[r2SCAN] Ca2CuNiN2 in P42/mnm: density ρ = 4.28 g/cc, energy relative to competing phases = 24 meV/atom, cohesive energy = 4.40 eV/atom, density of states at the Fermi level = 0.29 per eV per atom
[r2SCAN] Ni2Pd4CuZn in I4/mmm: E_f = -0.16 eV/atom
[r2SCAN] NaIn2PS2 in #119: total magnetic moment per atom = 0.00 μB per atom
[r2SCAN+U] Bi2MnFeO6 in #7: density ρ = 8.29 g/cc